Simulation summary

| Crystal | Symmetry | Case | Functional | He-induced change in net cell magnetic moment (one atom added) [μ_B] |
|---|---|---|---|---|
| Zr3InN | Cmcm | He in an interstitial position (He(i)) | r²SCAN | 0.00 |
| ScHf3N2 | P-3m1 | He in an interstitial position (He(i)) | r²SCAN | 0.00 |
| Sc4CuGa3 | Amm2 | He in an interstitial position (He(i)) | r²SCAN | -0.51 |
| Cr3Si-type Nb3Rh | - | He in an interstitial position (He(i)) | r²SCAN | 0.00 |